Simulation summary

According to HSE06 ΔSCF on r²SCAN+rVV10 geometries, a surface N atom (bonded to 2 Si, and to Ru of the adsorbate; 0.2 Å below the adsorbate-free surface's top heavy atom) beside intact adsorbed Ru(EtCp)2 on bare (0001) β-Si3N4 (adsorbed at an areal density of 0.67/nm²) (remark: its lab check passed, but had no case like this; the surface is metastable, as it has a lower form; partly dissociated, with a bond stretched by over 18%) has a core-level N 1s binding energy (from the vacuum level of the adsorbate-free surface, calibrated to one measured line) of 402.71 eV and a core-level N 1s binding-energy shift (relative to the substrate's own line) of 0.05 eV.